DFT results

r²SCAN gives monoclinic Sr2WO5 (C2/c) an incompressibility of 96 GPa. r²SCAN predicts that YZn6Ga2 (P4/mmm) has an incompressibility of 87 GPa. r²SCAN+U gives Ba2Co3F10 (C2/m) an incompressibility of 75 GPa. r²SCAN predicts that orthorhombic K2Na3InO4 (Pnnm) has an incompressibility of 49 GPa. r²SCAN gives orthorhombic LaMgPd2 (Pmmn) an incompressibility of 70 GPa. r²SCAN gives Ti6Sn2O (P-3m1) an incompressibility of 132 GPa. r²SCAN predicts that V4AlC2Sb (P-6m2) has an incompressibility of 163 GPa. r²SCAN predicts that orthorhombic Ta2Ni3Ru3 (Pmmm) has an incompressibility of 267 GPa. r²SCAN+rVV10 predicts that MgHg4Te5 (I-4m2) has an incompressibility of 42 GPa. r²SCAN+rVV10 gives orthorhombic C3H10Mn2N2Se2 (Cmc21) an incompressibility of 26 GPa. r²SCAN gives orthorhombic V6Cr5Al (Immm) an incompressibility of 126 GPa. r²SCAN predicts that cubic Ba2RhTiO6 (Fm-3m) has an incompressibility of 178 GPa. r²SCAN predicts that orthorhombic AgCrHfS4 (Imma) has an incompressibility of 82 GPa. r²SCAN gives tetragonal Fe2Pd9Ag (P4/mmm) an incompressibility of 174 GPa. r²SCAN+rVV10 predicts that monoclinic PdAl2Cl8 (P21/c) has an incompressibility of 11 GPa. r²SCAN gives tetragonal Pt6AgSn (P4/mmm) an incompressibility of 220 GPa. r²SCAN gives cubic Y12Fe6In (Im-3) an incompressibility of 54 GPa. r²SCAN gives trigonal Sr3ZrTi2O9 (P-3m1) an incompressibility of 179 GPa. r²SCAN predicts that monoclinic Sr5Mn2N6 (C2/c) has an incompressibility of 80 GPa. r²SCAN gives orthorhombic Co3Ir5 (Cmmm) an incompressibility of 281 GPa. r²SCAN+rVV10 predicts that monoclinic C13H22O (P21) has an incompressibility of 9 GPa. r²SCAN predicts that Y6FeGa2 (P-62m) has an incompressibility of 56 GPa. r²SCAN predicts that LaGaOS2 (Pbcm) has an incompressibility of 85 GPa. r²SCAN gives tetragonal TaPd6In (P4/mmm) an incompressibility of 187 GPa.